First-principles data

DFT (r2SCAN) run on rhombohedral Mg3Si9B36C (No. 160) finished: total magnetic moment per atom = 0.00 Bohr magnetons per atom
DFT (r2SCAN) run on orthorhombic Ba2MnO4 (No. 62) finished: calculated minimum direct band gap = 0.81 eV
DFT (r2SCAN) run on monoclinic Fe13Co2 (No. 12), (40-1) surface plane finished: surface energy per unit area = 2.64 J m-2
DFT (r2SCAN) run on rhombohedral LiMgH3 (No. 161), (11-23) surface plane finished: surface energy per unit area = 0.64 J m-2